{"compound": "monoclinic Pt3Si", "system": "(110) surface plane, 4.5 Å thick film", "method": "PBEsol", "surface energy per unit area [J m-2]": 1.64}
{"compound": "monoclinic Fe2Co3Pt2Ni", "space_group": "C2, no. 5", "system": "Ag_Ni, 1 out of 4", "method": "r2SCAN", "density of states within about 0.4 eV of the Fermi energy [states/eV per atom]": 0.718, "spin polarization near the Fermi level [%]": -65.31, "net spin magnetization integrated over the cell [μB]": 50.38, "maximum site-projected spin moment [μB]": 3.102}
{"compound": "trigonal YIr2O6", "space_group": "P-31m, no. 162", "system": "(11-20) surface plane, 5.2 Å thick film", "method": "MS-B86bl", "remark": "not the ground state", "net magnetic moment μ [μB/atom]": 0.32}
{"compound": "In2SiS3", "space_group": "P-1", "system": "sheet, 2 layers", "method": "r²SCAN+rVV10", "CBM depth below vacuum [eV]": 2.96}
{"compound": "RuSnSe", "space_group": "P21/c", "system": "(100) surface, 11.8 Å film", "method": "r²SCAN+SOC", "E_vac − E_VBM [eV]": 4.01}
{"compound": "tetragonal TiGeO4", "space_group": "I-4m2, no. 119", "system": "(100) surface plane, 9.3 Å thick film", "method": "r2SCAN", "surface energy per unit area [J m-2]": 1.06}
{"compound": "orthorhombic Cu3AsS4", "space_group": "Pmn21, no. 31", "system": "Sb_S (site 2 of 3), 1 out of 16", "method": "HSE06", "calculated largest gap near EF [eV]": 0.391, "calculated occupied-unoccupied gap [eV]": 0.000, "experiment": "undoped Cu3AsS4 (enargite, Pmn21): band gap = 1.28 eV"}
{"compound": "rhombohedral BaBiO3", "space_group": "R3, no. 146", "system": "Pb_Bi (site 2 of 2), 1 out of 8", "method": "r2SCAN", "calculated largest gap near EF [eV]": 1.695, "calculated occupied-unoccupied gap [eV]": 0.000}